{"formula": "β-SiC", "case": "Ir substitutional on Si, q = +1, without phonon-carrier scattering", "xc": "r2SCAN + T-matrix and Boltzmann transport", "remark": "this method missed its lab check on dopants that give free carriers; the defect's scattering is probably a little low", "concentration of defects at which the phonon thermal conductivity at 300 K falls by 10% [per cm³]": 1.8e+18, "concentration of defects at which the phonon thermal conductivity at 300 K falls by 50% [per cm³]": 4.2e+19}